Computed values

We ran harmonic transition-state theory on rev-vdW-DF2 on the step RhH(CO)$_{4}$* + O* → RhH(CO)$_{3}$* + CO$_{2}$* on Rh(111) with a preadsorbed O coverage of 10.2 nm⁻² (supercell area of 1.57 nm²) (remark: this method missed its lab check on clean surfaces' barriers; it may split as it lands; the barrier may be too high, as the path starts above the reactants' lowest state; may be too fast, as any rise to the separated fragments isn't counted) and found that its log10 of the forward rate constant in s⁻¹ (200 °C, per site at unit coverages) is -4.4, its log10 of the forward rate constant in s⁻¹ (300 °C, per site at unit coverages) is -1.4 and its log10 of the forward rate constant in s⁻¹ (400 °C, per site at unit coverages) is 0.8.
When *CH$_{3}$OH → *CH$_{3}$O + *H on Ru(0001) predosed with chlorine to 5.9 atoms nm⁻² (supercell area of 1.02 nm²) is calculated with harmonic transition-state theory on RPBE//rev-vdW-DF2, the log10 of the forward rate constant in s⁻¹ (200 °C) is 4.1, the log10 of the forward rate constant in s⁻¹ (300 °C) is 5.7, the log10 of the forward rate constant in s⁻¹ (400 °C) is 6.9 and the log10 of the backward rate constant in s⁻¹ (300 °C, per site at unit coverages) is 7.4.
We ran harmonic transition-state theory on optB88-vdW//rev-vdW-DF2 on CH$_{3}$N(CH$_{3}$)CHCH$_{2}$(ads) → N(CH$_{3}$)$_{2}$(ads) + CH$_{2}$CH(ads) on NiAl(100) with Al termination (remark: the same calculation in rev-vdW-DF2 missed its lab check on barriers) and found that its log10 of the forward rate constant in s⁻¹ (200 °C) is 5.4, its log10 of the forward rate constant in s⁻¹ (300 °C) is 6.9, its log10 of the forward rate constant in s⁻¹ (400 °C) is 8.1, its log10 of the backward rate constant in s⁻¹ (300 °C, per site at unit coverages) is 0.8 and its log10 of the reaction probability per collision from the gas (300 °C) is 0.0.
We ran harmonic transition-state theory on optB88-vdW//rev-vdW-DF2 on RuH$_{2}$(PF$_{3}$)$_{4}$* dissociation to RuH(PF$_{3}$)$_{4}$* + H* on the (100) face of Al-terminated RuAl carrying 2.5 CH$_{3}$ per nm² (supercell area of 1.61 nm²) (remark: the same calculation in rev-vdW-DF2 missed its lab check on clean surfaces' barriers; an adsorbed state may be short-lived; only an estimate, as no saddle converged; may be too fast, as any rise to the separated fragments isn't counted) and found that its log10 of the forward rate constant in s⁻¹ (200 °C) is 13.0, its log10 of the forward rate constant in s⁻¹ (300 °C) is 13.1 and its log10 of the forward rate constant in s⁻¹ (400 °C) is 13.1.